DFT results

## Ta5Nb3Si6 [Amm2]
r2SCAN results
mean Ta–neighbor distance (10 nearest neighbors): 2.782 Å